r2SCAN ΔSCF on r2SCAN+rVV10 geometries run on amorphous Al2O3 with 7.2 F atoms/nm², Cl atom (bonded to Ta, and to Al of the surface; Cl-Ta 2.62 Å, Cl-surface Al 2.19 Å) of intact adsorbed TaCl5, at a coverage of 0.90/nm² (remark: not checked against measurements; one small patch, and a learned potential made the glass; the surface is metastable, as it has a lower form; a bond of the surface opens) finished: Cl 2p3/2 XPS peak shift on the binding-energy scale (zero at Cl bonded to Ta in gas-phase TaCl5, with its heavy neighbor 2.27 Å away) = -0.20 eV, initial-state part of the Cl 2p3/2 shift (relative to Cl bonded to Ta in gaseous TaCl5, 2.27 Å from its heavy neighbour) = 0.37 eV, final-state (screening) part of the Cl 2p3/2 shift (relative to Cl bonded to Ta in gaseous TaCl5, 2.27 Å from its heavy neighbour) = -0.57 eV
RPBE ΔSCF on r2SCAN+rVV10 geometries run on clean RuAl(110) slab, Cl atom (in ClGe; bonded to Ge) of reacted GeCl4 (split into ClGe (on Ru) and 3 × Cl (on Al and Ru)), at a coverage of 1.00/nm² (remark: not checked against measurements; other products may be lower; a charge-transfer final state, so the main line may lie higher) finished: Cl 2p3/2 XPS chemical shift referenced to Cl bonded to Ge in the free GeCl4 molecule after addition of the adsorbate-free surface's work function = -3.34 eV
r2SCAN ΔSCF on r2SCAN+rVV10 geometries run on α-cristobalite SiO2(101) with 4.9 single silanols per nm², Cl atom (in Cl3HOW; bonded to W; one of 2 alike) of the adsorbed product of the step O-WCl4* + H2O → O-WCl3(OH)* + HCl (earlier: WCl5 binds at O-H and loses Cl as HCl), coverage 0.61 per nm² (remark: not checked against measurements; the product may have lower forms) finished: Cl 2p3/2 BE shift (reference: Cl attached to H in HCl vapor) = -2.57 eV, initial-state contribution to the chlorine 2p3/2 chemical shift from chlorine bonded to hydrogen in HCl vapour = -0.22 eV, screening contribution to the Cl 2p3/2 binding energy shift with respect to Cl bound to H in gaseous HCl = -2.35 eV
r2SCAN ΔSCF on r2SCAN+rVV10 geometries run on clean MgO(100) slab, Cl atom (bonded to Si; one of 3 alike) of intact adsorbed Si2Cl6, at a coverage of 0.71/nm² (remark: not checked against measurements; a bond of the surface opens) finished: Cl 2p3/2 BE shift (reference: Cl attached to Si in Si2Cl6 vapor) = -2.10 eV, initial-state contribution to the chlorine 2p3/2 chemical shift from chlorine bonded to silicon in Si2Cl6 vapour = -1.13 eV, screening contribution to the Cl 2p3/2 binding energy shift with respect to Cl bound to Si in gaseous Si2Cl6 = -0.97 eV
r2SCAN ΔSCF on r2SCAN+rVV10 geometries run on clean Cu(111), Cl atom (in C3H7Cl2Si; bonded to Si) of reacted Si(nPr)Cl3 (split into C3H7Cl2Si (on Cu) and Cl (on Cu)), at a coverage of 1.14/nm² (remark: not checked against measurements; other products may be lower) finished: core-level Cl 2p3/2 binding-energy shift (relative to Cl bonded to Si in gaseous Si(nPr)Cl3, after adding the adsorbate-free surface's work function) = -2.35 eV, initial-state part of the Cl 2p3/2 shift (relative to Cl bonded to Si in gaseous Si(nPr)Cl3, after adding the adsorbate-free surface's work function) = 0.21 eV, final-state (screening) part of the Cl 2p3/2 shift (relative to Cl bonded to Si in gaseous Si(nPr)Cl3, after adding the adsorbate-free surface's work function) = -2.56 eV
HSE06 ΔSCF on r2SCAN+rVV10 geometries run on HfO2 (amorphous, 6.7 surface OH per nm²), Cl atom (bonded to B; accepting an H bond from O; one of 2 alike) of intact adsorbed BCl3, at a coverage of 0.84/nm² (remark: not checked against measurements; one small patch, and a learned potential made the glass; a bond of the surface opens) finished: Cl 2p3/2 BE shift (reference: Cl attached to B in BCl3 vapor) = -2.91 eV
r2SCAN ΔSCF on r2SCAN+rVV10 geometries run on bare Mo(110), Cl atom (bonded to Al, and to Mo of the surface) of intact adsorbed AlCl3, coverage 0.89 per nm² (remark: not checked against measurements; at best metastable, as a reacted form is lower) finished: Cl 2p3/2 XPS chemical shift referenced to Cl bonded to Al in the free AlCl3 molecule after addition of the adsorbate-free surface's work function = -2.86 eV, Cl 2p3/2 CLS in the initial-state approximation, relative to Cl bonded to Al in gas-phase AlCl3, after addition of the adsorbate-free slab's work function = 0.15 eV, final-state contribution to the Cl 2p3/2 core-level shift relative to Cl bonded to Al in gas-phase AlCl3, with the work function of the adsorbate-free surface added = -3.01 eV
r2SCAN ΔSCF on r2SCAN+rVV10 geometries run on β-Si3N4(0001) with 6.0 NH2 and 6.0 NH per nm², Cl atom (bonded to Hf) of intact adsorbed HfCl4, coverage 0.67 per nm² (remark: not checked against measurements) finished: Cl 2p3/2 BE shift (reference: Cl attached to Hf in HfCl4 vapor) = -3.19 eV, initial-state contribution to the chlorine 2p3/2 chemical shift from chlorine bonded to hafnium in HfCl4 vapour = -2.25 eV, screening contribution to the Cl 2p3/2 binding energy shift with respect to Cl bound to Hf in gaseous HfCl4 = -0.94 eV
PBEsol ΔSCF on r2SCAN+rVV10 geometries run on InGaZnO4 (amorphous, 6.9 surface OH per nm²), Cl atom (in Cl3Si; bonded to Si; one of 3 alike) of reacted SiCl4 (split into Cl3Si (on O) and Cl (on Ga)), at a coverage of 0.86/nm² (remark: not checked against measurements; one small patch, and a learned potential made the glass; the surface is metastable, as it has a lower form; other products may be lower) finished: Cl 2p3/2 BE shift (reference: Cl attached to Si in SiCl4 vapor) = -1.57 eV
r2SCAN ΔSCF on r2SCAN+rVV10 geometries run on (0001) face of ruthenium with 25% of its hcp hollows filled by oxygen in a 2×2 superstructure, Cl atom (bonded to 3 Ru of the surface) of reacted SiMe2Cl2 (split into C2H6ClSi (on O and Ru) and Cl (on Ru)), at a coverage of 0.99/nm² (remark: not checked against measurements; other products may be lower) finished: core-level Cl 2p3/2 binding-energy shift (relative to Cl bonded to Si in gaseous SiMe2Cl2, after adding the adsorbate-free surface's work function) = -2.07 eV, initial-state part of the Cl 2p3/2 shift (relative to Cl bonded to Si in gaseous SiMe2Cl2, after adding the adsorbate-free surface's work function) = 1.33 eV, final-state (screening) part of the Cl 2p3/2 shift (relative to Cl bonded to Si in gaseous SiMe2Cl2, after adding the adsorbate-free surface's work function) = -3.40 eV
r2SCAN ΔSCF on r2SCAN+rVV10 geometries run on NH/TiN(111) (1 ML, bulk-continuation N sites), Cl atom (in Cl3Hf; bonded to Hf; accepting an H bond from N; one of 3 alike) of the adsorbed product of the step N-H* + HfCl4 → N-HfCl3* + HCl, at a coverage of 1.08/nm² (remark: not checked against measurements; an idealized termination; the product may have lower forms) finished: Cl 2p3/2 XPS chemical shift referenced to Cl bonded to Hf in the free HfCl4 molecule after addition of the adsorbate-free surface's work function = -5.12 eV, Cl 2p3/2 CLS in the initial-state approximation, relative to Cl bonded to Hf in gas-phase HfCl4, after addition of the adsorbate-free slab's work function = -3.37 eV, final-state contribution to the Cl 2p3/2 core-level shift relative to Cl bonded to Hf in gas-phase HfCl4, with the work function of the adsorbate-free surface added = -1.75 eV
HSE06 ΔSCF on r2SCAN+rVV10 geometries run on OH/H-terminated Si(100)-(2×1) (one of each per dimer, all OH on the same side of the dimer row), Cl atom (bonded to Al; one of 3 alike) of intact adsorbed AlCl3, at a coverage of 0.85/nm² (remark: not checked against measurements) finished: Cl 2p3/2 BE shift (reference: Cl attached to Al in AlCl3 vapor) = -2.95 eV
PBEsol ΔSCF on r2SCAN+rVV10 geometries run on bare NiSi(010), in the setting Pnma, whose b is the shortest axis, Cl atom (in CH3Cl2Si; bonded to Si) of reacted SiMeCl3 (split into CH3Cl2Si (on Ni and Si) and Cl (on Si)), coverage 0.89 per nm² (remark: not checked against measurements; the thin slab distorts; the surface is metastable, as it has a lower form; other products may be lower) finished: core-level Cl 2p3/2 binding-energy shift (relative to Cl bonded to Si in gaseous SiMeCl3, after adding the adsorbate-free surface's work function) = -2.08 eV
r2SCAN ΔSCF on r2SCAN+rVV10 geometries run on Ir(111), with a quarter layer of O in fcc hollows (2×2), Cl atom (bonded to Ir of the surface; one of 3 alike) of reacted GeCl4 (split into ClGe (on Ir) and 3 × Cl (on Ir)), coverage 0.98 per nm² (remark: not checked against measurements; other products may be lower) finished: Cl 2p3/2 XPS chemical shift referenced to Cl bonded to Ge in the free GeCl4 molecule after addition of the adsorbate-free surface's work function = -3.92 eV, Cl 2p3/2 CLS in the initial-state approximation, relative to Cl bonded to Ge in gas-phase GeCl4, after addition of the adsorbate-free slab's work function = -0.90 eV, final-state contribution to the Cl 2p3/2 core-level shift relative to Cl bonded to Ge in gas-phase GeCl4, with the work function of the adsorbate-free surface added = -3.02 eV
PBEsol ΔSCF on r2SCAN+rVV10 geometries run on clean Rh(111), Cl atom (bonded to Nb, and to Rh of the surface; one of 2 alike) of intact adsorbed NbCl5, at a coverage of 1.01/nm² (remark: not checked against measurements; at best metastable, as a reacted form is lower) finished: Cl 2p3/2 binding energy plus the adsorbate-free surface's work function, minus the 2p3/2 binding energy of Cl bonded to Nb in gaseous NbCl5 at 2.27 Å from its heavy neighbor = -2.18 eV
HSE06 ΔSCF on r2SCAN+rVV10 geometries run on bare Ge(100), with buckled dimers (p(2×2)), Cl atom (in CH3AlCl; bonded to Al) of reacted AlMe2Cl (split into CH3AlCl (on Ge) and CH3 (on Ge)), coverage 0.78 per nm² (remark: not checked against measurements; other products may be lower) finished: core-level Cl 2p3/2 binding-energy shift (relative to Cl bonded to Al in gaseous AlMe2Cl) = -2.15 eV